vacuum-separated ZrO2 (101) slab containing 8 cation planes and constructed from the non-centrosymmetric orthorhombic structure (space group Pca2_1), polar axis [001], (1×2) surface cell of 74 Å² with 1 × (OH⁻ adsorbed on the P+ surface, H⁺ on the P− surface); one-shot HSE06 on r²SCAN+rVV10 orbitals and geometries (remark: not checked against measurements; includes the effect of the field from its faces' net charge; the bare film is only metastable); energy change from the bare film (per pair of charges put on the faces, taking up H2O, negative if favorable) -3.460 eV
vacuum-separated Hf0.5Zr0.5O2 (011) slab containing 8 cation planes and constructed from the non-centrosymmetric orthorhombic structure (space group Pca2_1), polar along c, Hf and Zr ordered in alternate layers, after adsorption of 3 HF on each face of the 37 Å² cell; LDA on r²SCAN+rVV10 geometries (remark: not checked against measurements; includes the effect of the field from its faces' net charge; the bare film is only metastable); energy change from the bare film (per HF taken up, negative if favorable) -2.189 eV
antipolar o-HfO2 (010) film (Pbca, freestanding, 6 cation layers thick), orientation given for a 10.0 × 5.2 × 5.0 Å bulk cell, each surface carrying 2 adsorbed H2O per 50 Å²; one-shot HSE06 on r²SCAN+rVV10 orbitals and geometries (remark: the same calculation in r2SCAN+rVV10 missed its lab check; the bare film is only metastable); energy change from the bare film (per H2O taken up, negative if favorable) -2.102 eV